Calculated properties

Crystal	Space group	Case	Method	Remark	Result
cubic zirconium manganese cobalt germanide (ZrMnCoGe)	F-43m	-	GAM	-	Voigt–Reuss–Hill shear modulus 109.9 GPa; Hill-averaged Young's modulus 273.9 GPa; single-crystal elastic constant C11 316.6 GPa; single-crystal elastic constant C12 112.0 GPa; single-crystal elastic constant C44 115.2 GPa; Poisson's ratio (Voigt–Reuss–Hill average) 0.247
orthorhombic Ba2Mn2FeCoP4	C222	-	r2SCAN+rVV10	doubtful: the cells may be in different spin or electronic states, so their differences needn't come from the stated change	volume per atom 17.8 Å^3/atom
monoclinic potassium lanthanum niobium oxide (KLa2NbO6)	C2/m	-1.5% (010) biaxial strain	r2SCAN+D3(BJ)	-	volume per atom 15.3 Å^3/atom
rhombohedral Ca2TeI2	R-3m	in the unit cell of Sr2TeI2	optB88-vdW	-	lowest zone-center optical phonon frequency (negative if imaginary) 40.34 cm-1
orthorhombic Ta2Ti2Ir3Rh intermetallic	Fmmm	-	r2SCAN	without LO-TO splitting	highest optical phonon frequency at Γ 268 cm-1
Sc5Y3N8	R-3m	-	PET-MAD-S 1.6 (machine-learned potential)	-	single-crystal elastic constant C44 144.0 GPa; Poisson's ratio (Voigt–Reuss–Hill average) 0.173; isotropic aggregate V_P 8.454 km/s; transverse sound velocity v_t of the polycrystalline aggregate 5.317 km/s; Debye temperature from elastic wave velocities 750.1 K
trigonal strontium calcium arsenide (SrCa2As2)	P-3m1	in the unit cell of SrCa2P2	HSE06	-	theoretical min. direct gap 2.639 eV
CuAsS	Pmn21	on the lattice of NiAsS	HSE03+SOC	-	theoretical energy band gap 0.00 eV